Simulation summary

## ordered Ga$_{0.25}$Al$_{0.75}$P (P$\bar{4}$3m), interstitial tantalum atom, an ordered alloy
DD-RSH-CAM results
nearest-neighbour Ta–P distance, charge state +3: 2.63 Å
nearest-neighbour Ta–Ga distance, charge state +2: 2.61 Å
nearest-neighbour Ta–Ga distance, charge state +1: 2.52 Å
nearest-neighbour Ta–Ga distance, charge state 0: 2.51 Å
nearest-neighbour Ta–Ga distance, charge state -1: 2.50 Å